Calculated properties

RPBE at r2SCAN's lattice predicts that the arsenic-boron pair (As<sub>Ga</sub>–B<sub>Ga</sub>) in cubic gallium(III) arsenide (charge 0, Cs symmetry, local vibrational mode: the highest of 3) has a harmonic wavenumber for a supercell of 64 lattice sites with single-k-point sampling of 549 cm-1.
r2SCAN meta-GGA gives (111) cleavage through a layer of substitutional La on Ir sites in cubic iridium [Fm-3m] (lanthanum sheet concentration 3.91/nm², equivalent to 1 in every 4 primitive planar cells, neutral supercell, split at an interlayer distance of 2.22 Å) (remark: r2SCAN probably overstates the clean faces' magnetism) an unrelaxed cleavage energy at full separation of 4.010 J/m².
r2SCAN meta-GGA gives an O atom (bonded to 3 Ga; 2.08 Å from the defect) at an O vacancy (charge 0; the missing O was bonded to 3 Ga; nearest metals Ga at 1.6 Å, Ga at 1.7 Å, Ga at 2.1 Å, Zn at 2.8 Å and Ga at 3.0 Å) in amorphous Ga-Zn-O with Ga:Zn = 5:1 (remark: not checked against measurements; a learned potential made the glass; with the core hole its sign may differ) an O 1s binding energy shift in the initial-state approximation, relative to the O mean in the pristine film of -0.23 eV and an initial-state ΔBE(O 1s) vs. the same atom without the defect of 0.26 eV.
HSE06 hybrid DFT gives Li on Al's site next to S on N's site in wurtzite AlN [P63mc] (charge +2, spin 3/2, about C3v symmetry, nucleus: Al with 4 N at 1.87 to 1.89 Å, 1.89 Å from the atom with the most spin, mean of 6 alike) (remark: the ground state is unsure) an atomic spin population (Voronoi partitioning) of -0.003 electrons, a l = 0 projected spin population in the atom's PAW sphere of -0.003 electrons, a p-projected spin magnetization within the atom's PAW sphere of -0.005 electrons and a N<sub>d</sub>↑ − N<sub>d</sub>↓ in the atom's PAW sphere of 0.003 electrons.
rev-vdW-DF2 gives RuCl3 adsorbed on Al/Ru-terminated RuAl(110) (remark: some starts fell apart, so it may be short-lived) a minimum adsorbate–surface Ru–Al distance of 2.40 Å, a nearest-neighbour distance from adsorbate Ru to surface Ru of 2.74 Å, a minimum adsorbate–surface Cl–Ru distance of 2.40 Å and a length of the longest Ru-Cl bond within the adsorbed species of 2.53 Å.
r2SCAN meta-GGA predicts that an O atom (bonded to 4 Zn; 3.39 Å from the defect) at an O vacancy (charge +2; the missing O was bonded to 1 In and 3 Zn; nearest metals Zn at 2.2 Å, Zn at 2.2 Å, In at 2.6 Å, Zn at 2.6 Å and Zn at 3.5 Å) in amorphous In-Zn-O with In:Zn = 1:3 (remark: such values missed their lab check; a learned potential made the glass) has a ¹⁷O quadrupole coupling C_Q (eQV_zz/h) of 3.60 MHz and a quadrupole asymmetry parameter η of 0.54.
r2SCAN+rVV10 predicts that the band of the in-plane vibration of H bonded to three Rh (the lower in wavenumber of 2 such; 2 modes per cell) at the reacting site after the step H2 → H* + H* (H2 dissociates at a bond to H) on pristine Rh(111) (1.0 nm² supercell) (remark: not checked against measurements; the product may have lower forms) has an IR intensity per cell with the field normal to the surface of 0.0 km/mol.
PBEsol on HSE06 geometries predicts that Ga on Mg's site next to Li on Mg's site in MgO [Fm-3m] (charge +1, spin 1/2, about Cs symmetry, nucleus: Ga with 6 O at 1.99 to 2.06 Å, part of the defect, 3.61 Å from the atom with the most spin) (remark: HSE06, which gave the structure, may spread the hole too far) has an e²qQ/h for ⁶⁹Ga of -3.08 MHz and an atomic spin population (Voronoi partitioning) of -0.001 electrons.
HSE06 ΔSCF on r2SCAN+rVV10 geometries gives a surface O atom (bonded to 2 H and Hf; donating an H bond to O; 0.1 Å above the adsorbate-free surface's top heavy atom) beside reacted 2,2,6,6-tetramethyl-3,5-heptanedione (enol) (split into C11H19O2 (on Hf) and H (on O)) on HfO<sub>2</sub>(-111) (monoclinic, hydroxylated, 2.3 terminal OH nm⁻² + 2.3 bridging OH nm⁻²) (surface coverage 0.57 nm⁻²) (remark: its lab check passed, but had no case like this; other products may be lower) an O 1s core ionization energy (relative to the vacuum level of the surface with no adsorbate, calibrated using one experimental peak) of 539.28 eV and a ΔE<sub>B</sub>(O 1s) relative to the substrate line of 4.08 eV.
r2SCAN meta-GGA predicts that magnesium incorporated on the tantalum sublattice (Mg<sub>Ta</sub>) in hexagonal AlCTa<sub>2</sub> [P6<sub>3</sub>/mmc] has a magnetic moment on the Mg atom of 0 μB, an Ω<sub>rel</sub> of 1.8 Å³, a minimum Mg-C distance of 2.23 Å and a minimum Mg-Al distance of 2.83 Å.
rev-vdW-DF2 with HSE06 band edges predicts that lead incorporated on the germanium sublattice (Pb<sub>Ge</sub>) in triclinic ordered GeSe<sub>0.75</sub>S<sub>0.25</sub> [P-1] (ordered alloy, 2i site coordinated by 1 S and 2 Se, average bond length 2.53 Å, elemental reservoirs) (remark: not checked against measurements) has a defect formation energy at mid-gap of -0.36 eV and an equilibrium charge state for a mid-gap Fermi level of 0.00 e.
HSE06 on r2SCAN geometries predicts that an O atom (bonded to 4 In; 2.85 Å from the defect) at an O vacancy holding one H (charge +1; as H on metal; the missing O was bonded to 3 In; nearest metals In at 2.1 Å, In at 2.3 Å, In at 2.5 Å, In at 3.1 Å and In at 3.2 Å) in amorphous In-Ga-Zn oxide (In:Ga:Zn = 4:1:1) (remark: such values missed their lab check; a learned potential made the glass) has a ¹⁷O quadrupole coupling C_Q (eQV_zz/h) of 2.31 MHz.